Simulation summary

Q: What does BLYP give for Y2BiSbO7 (Imma) (remark: doubtful)?
A: The hole mass (harmonic mean over directions) is 1.819 m_e.

Task: estimate the PBEsol+D3 result for Ag3Cu3Sn2 (Pmm2) (-1.5% isotropic strain within the (100) plane).
Answer: density of states within about 0.2 eV of the Fermi level 0.265 states/eV per atom

Task: estimate the PBE result for Ti2V2Si3Sn (Pm).
Answer: density 5.360 g/cm³, mean distance to the nearest neighbour 2.496 Å, lattice constant a 5.012 Å, lattice constant b 3.710 Å, lattice constant c 6.675 Å and β of the conventional cell 90.75 °

Q: What does SevenNet-l3i5 (machine-learned potential) give for Li4TiS3O (Cmc21)?
A: The bulk modulus is 38 GPa.